Calculated properties

Task: estimate the r2SCAN meta-GGA result for the (110) surface of HfZr3Pd2 (Fd-3m).
Answer: DFT-r2SCAN adsorption energy of atomic hydrogen -1.31 eV

Task: estimate the r2SCAN meta-GGA result for L10 HgPt (slab: large).
Answer: DFT-r2SCAN adsorption energy of atomic hydrogen -0.45 eV, DFT-r2SCAN adsorption energy of atomic sulfur -1.18 eV and hydrogen adsorption energy minus sulfur adsorption energy with the r2SCAN meta-GGA functional 0.73 eV

Task: estimate the r2SCAN meta-GGA result for the (001) surface of Hg4Ti2Hf (I4mm) (slab: large).
Answer: DFT-r2SCAN adsorption energy of atomic hydrogen 0.31 eV, OH adsorption energy (r2SCAN) 0.29 eV and ΔE(H*) − ΔE(OH*) computed with r2SCAN 0.02 eV

Task: estimate the r2SCAN meta-GGA result for the (111) surface of ZnNi4Y (F-43m).
Answer: DFT-r2SCAN adsorption energy of atomic hydrogen -1.02 eV, DFT-r2SCAN adsorption energy of atomic nitrogen -1.15 eV and hydrogen adsorption energy minus nitrogen adsorption energy with the r2SCAN meta-GGA functional 0.13 eV

Q: What does r2SCAN meta-GGA give for the (001) surface of Zn3Ir4Nb (C2/m) (slab: large)?
A: The DFT-r2SCAN adsorption energy of atomic hydrogen is 0.01 eV.

Q: What does r2SCAN meta-GGA give for the (001) surface of Sn24Pb2Cu27Sb4 (C2/m) (slab: large)?
A: The DFT-r2SCAN adsorption energy of atomic hydrogen is 0.46 eV.

Task: estimate the r2SCAN meta-GGA result for the (001) surface of Cu9BaGe4 (I4/mcm).
Answer: DFT-r2SCAN adsorption energy of atomic hydrogen -0.39 eV, OH adsorption energy (r2SCAN) -0.78 eV and ΔE(H*) − ΔE(OH*) computed with r2SCAN 0.38 eV

Q: What does r2SCAN meta-GGA give for the (001) surface of MoGeSi (P4/nmm) (slab: large)?
A: The DFT-r2SCAN adsorption energy of atomic hydrogen is 0.03 eV, the DFT-r2SCAN adsorption energy of atomic chlorine is -0.68 eV and the hydrogen adsorption energy minus chlorine adsorption energy with the r2SCAN meta-GGA functional is 0.71 eV.

Task: estimate the r2SCAN meta-GGA result for the (112) surface of TiAl3-type Ga3Ta (slab: large).
Answer: DFT-r2SCAN adsorption energy of atomic hydrogen -0.48 eV

Q: What does r2SCAN meta-GGA give for the (0001) surface of Sn6Ni2Co5Sb (P6/mmm) (slab: large)?
A: The DFT-r2SCAN adsorption energy of atomic hydrogen is -0.53 eV, the DFT-r2SCAN adsorption energy of atomic sulfur is -1.01 eV and the hydrogen adsorption energy minus sulfur adsorption energy with the r2SCAN meta-GGA functional is 0.49 eV.

Q: What does r2SCAN meta-GGA give for GaCd2Cu3 (P4132) (slab: large) (remark: −0.78 eV and −0.12 eV on other faces)?
A: The DFT-r2SCAN adsorption energy of atomic hydrogen is -0.47 eV.

Task: estimate the r2SCAN meta-GGA result for the (001) surface of Fe5Co2Al (Pmma) (slab: large).
Answer: DFT-r2SCAN adsorption energy of atomic hydrogen -0.12 eV, DFT-r2SCAN adsorption energy of atomic nitrogen -1.20 eV and hydrogen adsorption energy minus nitrogen adsorption energy with the r2SCAN meta-GGA functional 1.08 eV

Q: What does r2SCAN meta-GGA give for the (01-12) surface of Pd5Pt3As16 (R-3) (slab: large)?
A: The DFT-r2SCAN adsorption energy of atomic hydrogen is -0.17 eV, the DFT-r2SCAN adsorption energy of atomic sulfur is -0.10 eV and the hydrogen adsorption energy minus sulfur adsorption energy with the r2SCAN meta-GGA functional is -0.07 eV.

Q: What does r2SCAN meta-GGA give for the (001) surface of Au5Rh8Ti12 (I4/mmm) (slab: large)?
A: The DFT-r2SCAN adsorption energy of atomic hydrogen is 0.36 eV.

Task: estimate the r2SCAN meta-GGA result for the (001) surface of Ru2FeTa4 (I4/mmm) (slab: large).
Answer: DFT-r2SCAN adsorption energy of atomic hydrogen -0.40 eV

Q: What does r2SCAN meta-GGA give for the (001) surface of Cd2Cu3MnTi4 (P4mm) (slab: large)?
A: The DFT-r2SCAN adsorption energy of atomic hydrogen is 0.27 eV.